La2 Mg2 O12 Sb1 Sr2 Ta1 [P2₁], ion: Mn4+ | r2SCAN+U, scaled to measurement | r2SCAN+U ²E → ⁴A₂ transition energy of Mn⁴⁺: 1.78 eV